4H-carborundum, tungsten atom occupying a carbon lattice site, 4H, hexagonal C site, q=+3, 1 unpaired e⁻, W in a vacancy–interstitial-like position, free-carrier scattering neglected, orientation average
functional: PBEsol (partly with r2SCAN force constants) + T-matrix and Boltzmann transport
remark: the same calculation in r2SCAN missed its lab check on dopants that give free carriers; the defect's scattering is probably a little low; leaves out scattering by the defect's spin or reorientation; from a small supercell, whose images affect the defect strongly
phononic thermal conductivity at 300 K with 1 × 10¹⁷ defects per cubic centimeter: 417 W/m·K
phonon heat conductivity for 1 × 10¹⁸ defects per cubic centimetre at 300 K: 363 W/m·K
κL at 300 K with 1 × 10¹⁹ defects/cm³: 218 W/m·K
κL at 300 K with 1 × 10²⁰ defects/cm³: 79.8 W/m·K

bixbyite diindium trioxide (space group No. 206), nitrogen atom occupying an oxygen lattice site, -1 charge state, 1 × 10²⁰ defects per cm³, excluding phonon scattering by free carriers
functional: HSE06 (partly with r2SCAN force constants) + T-matrix and Boltzmann transport
remark: the same calculation in r2SCAN missed its lab check on dopants that give free carriers
lattice thermal conductivity at 300 K with defect scattering from the mass difference only: 12.8 W/m·K

zinc-blende GaAs (space group F-43m), Au on Ga's site, neutral, 2 unpaired electrons, 1e20 defects/cm³
functional: HSE06 (partly with r2SCAN force constants) + T-matrix and Boltzmann transport
remark: the same calculation in r2SCAN missed its lab check; leaves out scattering by the defect's spin or reorientation; rough, as its electronic state depends on the k-points
lattice thermal conductivity at 300 K with defect scattering from the mass difference only: 27.3 W/m·K
lattice thermal conductivity at 300 K with defect scattering from force-constant changes only: 19.7 W/m·K

tetragonal rutile tin(IV) oxide, beryllium atom occupying a tin lattice site, charge state -2, off-center Be, free-carrier scattering neglected, defect concentration 1×10²⁰ cm⁻³
functional: PBEsol (partly with r2SCAN force constants) + T-matrix and Boltzmann transport
remark: the same calculation in r2SCAN missed its lab check on dopants that give free carriers; the defect's scattering is probably a little low
lattice thermal conductivity perpendicular to the c axis at 300 K: 19.5 W/m·K
lattice thermal conductivity along the c axis at 300 K: 27.5 W/m·K

wurtzite aluminium nitride, iridium atom occupying an aluminum lattice site, charge state -1, 3 unpaired electrons, free-carrier scattering neglected, defect concentration 1 × 10²⁰ cm⁻³
functional: PBEsol (partly with r2SCAN force constants) + T-matrix and Boltzmann transport
remark: the same calculation in r2SCAN missed its lab check on dopants that give free carriers; the defect's scattering is probably a little low; leaves out scattering by the defect's spin or reorientation
lattice thermal conductivity perpendicular to the c axis at 300 K: 98.2 W/m·K
lattice thermal conductivity along the c axis at 300 K: 109 W/m·K

ZnInGaO4 (IGZO) (space group No. 160), beryllium atom occupying a gallium lattice site, modeled as ordered, 1 x 10^20 defects per cm^3 of charge +1, ignoring phonon scattering by free carriers, mean over all directions
functional: PBEsol (partly with r2SCAN force constants) + T-matrix and Boltzmann transport
remark: the same calculation in r2SCAN missed its lab check on dopants that give free carriers; the defect's scattering is probably a little low; the real, disordered material conducts heat much less well
LTC at 300 K with a 20 nm boundary MFP: 4.45 W/m·K
LTC at 300 K with a 100 nm boundary MFP: 7.17 W/m·K
LTC at 300 K with a 1000 nm boundary MFP: 11.8 W/m·K

ZnTe (zinc telluride) (space group No. 216), fluorine atom occupying a tellurium lattice site, charge state +1, off-center F, free-carrier scattering neglected
functional: HSE06 (partly with r2SCAN force constants) + T-matrix and Boltzmann transport
remark: the same calculation in r2SCAN missed its lab check on dopants that give free carriers; the defect's scattering is probably a little low
phononic thermal conductivity at 300 K with 1 × 10¹⁷ defects per cubic centimeter: 17.9 W/m·K
phonon heat conductivity for 1 × 10¹⁸ defects per cubic centimetre at 300 K: 17.4 W/m·K
κL at 300 K with 1 × 10¹⁹ defects/cm³: 14.1 W/m·K
κL at 300 K with 1 × 10²⁰ defects/cm³: 6.80 W/m·K
lattice thermal conductivity at 300 K for a defect concentration of 1 × 10²¹ cm⁻³: 2.24 W/m·K

diamond (carbon), interstitial lithium atom, charge state q = 0, spin S = 1/2
functional: PBEsol (partly with r2SCAN force constants) + T-matrix and Boltzmann transport
remark: the same calculation in r2SCAN missed its lab check; leaves out scattering by the defect's spin or reorientation; from a small supercell, whose images affect the defect strongly
phononic thermal conductivity at 300 K with 1 × 10¹⁷ defects per cubic centimeter: 2310 W/m·K
phonon heat conductivity for 1 × 10¹⁸ defects per cubic centimetre at 300 K: 2250 W/m·K
κL at 300 K with 1 × 10¹⁹ defects/cm³: 1840 W/m·K
κL at 300 K with 1 × 10²⁰ defects/cm³: 963 W/m·K
lattice thermal conductivity at 300 K for a defect concentration of 1 × 10²¹ cm⁻³: 426 W/m·K